Computed values

Formula  System  Method  Oxygen–hydrogen bond length for the most positive hydrogen [angstrom]  Zero-point energy (ZPE) [kJ/mol]  Coordination number of Rh
[Rh(C2O4)(H2O)4]⁺ in aqueous solution  octahedral, singlet, ligand bound by 2 carboxyl O; ligand, in any protonation state: oxalate  B3LYP-D4/C-PCM with no outer waters  0.975  344.1  6